* Zn in place of one Al atom in the top plane of the Al-terminated NiAl(100) surface: rev-vdW-DF2 height of Zn above the clean surface's top atoms 0.01 Å, displacement of Zn from the lattice site 0.01 Å, distance from Zn to the nearest Ni 2.48 Å, distance from Zn to the nearest Al 2.85 Å, Bader charge of Zn 0.02 e, largest displacement of a host atom 0.04 Å